We ran PET-OMAD-S (machine-learned potential) on SnCd4Se2Te3 in R3m, no. 160 and found that its wavenumber of the lowest-lying optical phonon at the Brillouin zone centre (negative if imaginary) is 31.38 cm^-1. When La4N2Se3 in C2/c is calculated with PET-OMAD-S (machine-learned potential), the wavenumber of the lowest-lying optical phonon at the Brillouin zone centre (negative if imaginary) is 51.65 cm^-1. When Ti5Te in Cmmm (at 4 GPa) is calculated with DFT-HSE06, the wavenumber of the lowest-lying optical phonon at the Brillouin zone centre (negative if imaginary) is 142.7 cm^-1. We ran r2SCAN+D3(BJ)-ATM on RaHfO3 in Pm-3m, no. 221 and found that its wavenumber of the lowest-lying optical phonon at the Brillouin zone centre (negative if imaginary) is 114.3 cm^-1, its average ε∞ is 4.404, its mean long-wavelength refractive index is 2.099 and its optical birefringence (extraordinary minus ordinary) is 0.000. We ran DFT-PBEsol on BaSrAgGe in R3m, no. 160 and found that its wavenumber of the lowest-lying optical phonon at the Brillouin zone centre (negative if imaginary) is 64.64 cm^-1. We ran DFT-r2SCAN on Sn2CN4 in Aea2, no. 41 and found that its wavenumber of the lowest-lying optical phonon at the Brillouin zone centre (negative if imaginary) is 39.10 cm^-1, its average ε∞ is 4.056 and its mean long-wavelength refractive index is 2.014. When Ca2PF in Pmmn, no. 59 (ε_biax = +2% in the (001) plane) is calculated with MACE-MPA-0 (machine-learned potential), the wavenumber of the lowest-lying optical phonon at the Brillouin zone centre (negative if imaginary) is 85.46 cm^-1. When AuGeTe4 in C2/m (+2.4% biaxial strain in the (010) plane, other dimensions held) is calculated with DFT-PBEsol, the wavenumber of the lowest-lying optical phonon at the Brillouin zone centre (negative if imaginary) is -41.58 cm^-1. When Ti4C2SbTe in P-6m2, no. 187 is calculated with DFT-PBEsol, the wavenumber of the lowest-lying optical phonon at the Brillouin zone centre (negative if imaginary) is 85.99 cm^-1, the phonon-limited basal-plane resistivity at 300 K is 21.46 μΩ·cm, the ρc (phonon-limited, 300 K) is 39.66 μΩ·cm, the λep is 0.335 and the electron mean free path λ (300 K) is 6.444 nm. When ordered In0.4Al0.6P0.4Sb0.6 in R3m, no. 160 (P = 0.5 GPa) is calculated with DFT-PBEsol, the wavenumber of the lowest-lying optical phonon at the Brillouin zone centre (negative if imaginary) is 28.33 cm^-1. When Mg5O2Te3 in I-4m2, no. 119 is calculated with DFT-HSE06, the wavenumber of the lowest-lying optical phonon at the Brillouin zone centre (negative if imaginary) is 20.01 cm^-1. We ran PET-OMAD-S (machine-learned potential) on PbSi3CGe3 in Amm2, no. 38 and found that its wavenumber of the lowest-lying optical phonon at the Brillouin zone centre (negative if imaginary) is 46.92 cm^-1. When hexagonal palladium monotelluride (ε_biax = +0.5% in the (0001) plane) is calculated with DFT-PBEsol, the wavenumber of the lowest-lying optical phonon at the Brillouin zone centre (negative if imaginary) is 71.83 cm^-1. We ran PET-MAD-S 1.6 (machine-learned potential) on CsTlZrF6 in P312, no. 149 and found that its wavenumber of the lowest-lying optical phonon at the Brillouin zone centre (negative if imaginary) is -44.84 cm^-1. When ordered BeS0.5Se0.5 in P-4m2, no. 115 (P = 4 GPa) is calculated with DFT-r2SCAN, the wavenumber of the lowest-lying optical phonon at the Brillouin zone centre (negative if imaginary) is 191.2 cm^-1, the average κL at 300 K is 95.59 W m-1 K-1, the lattice thermal conductivity perpendicular to the c axis at 300 K is 103.9 W m-1 K-1, the lattice thermal conductivity in the c direction at 300 K is 78.94 W m-1 K-1 and the Tr(κL)/3 at 300 K with zero isotopic mass variance is 133.8 W m-1 K-1. We ran PET-OMat-S (machine-learned potential) on ZrTiAg in I4mm, no. 107 (+1% axial strain in the [100] direction) and found that its wavenumber of the lowest-lying optical phonon at the Brillouin zone centre (negative if imaginary) is 115.0 cm^-1. We ran HSE06+D3(BJ) on ZrSnPtS6 in P3m1, no. 156 (+0.75% [11-20]/[1-100] shear strain) and found that its wavenumber of the lowest-lying optical phonon at the Brillouin zone centre (negative if imaginary) is 31.05 cm^-1. We ran DFT-HSE06 on PdCuAsS in P4/nmm and found that its wavenumber of the lowest-lying optical phonon at the Brillouin zone centre (negative if imaginary) is 22.85 cm^-1. We ran PET-MAD-S 1.6 (machine-learned potential) on ordered Mg0.5Hg0.5Te in Pmn2_1, no. 31 (P = 2 GPa) and found that its wavenumber of the lowest-lying optical phonon at the Brillouin zone centre (negative if imaginary) is 17.30 cm^-1. When CuCd2AlS4 in I-4, no. 82 is calculated with rev-vdW-DF2 (remark: doubtful: the result may have an error that comes from the set-up or the analysis), the wavenumber of the lowest-lying optical phonon at the Brillouin zone centre (negative if imaginary) is 42.92 cm^-1. When beta-molybdenum monoboride (ε_biax = +0.5% in the (010) plane) is calculated with DFT-r2SCAN, the wavenumber of the lowest-lying optical phonon at the Brillouin zone centre (negative if imaginary) is 199.7 cm^-1. When Pt6CuSb in Fm-3m, no. 225 is calculated with vdW-DF-C09, the wavenumber of the lowest-lying optical phonon at the Brillouin zone centre (negative if imaginary) is 14.68 cm^-1. We ran BEEF-vdW on Ca2MgTe2S in Immm, no. 71 and found that its wavenumber of the lowest-lying optical phonon at the Brillouin zone centre (negative if imaginary) is -161.8 cm^-1. We ran DFT (LDA) on 3R-zinc indium sulfide and found that its wavenumber of the lowest-lying optical phonon at the Brillouin zone centre (negative if imaginary) is 32.77 cm^-1.